Calculated properties

Ag2PbBr4 (I4/mmm, tetragonal) (compare: mixture) was studied in LDA against the same mixture, where its ΔE_LDA vs. competing-phase mixture equals 52 meV atom⁻¹.
Within LDA against the same mixture, TbMgNiH4 (P213, cubic) (compare: mixture) is found to have a ΔE_LDA vs. competing-phase mixture of 67 meV atom⁻¹.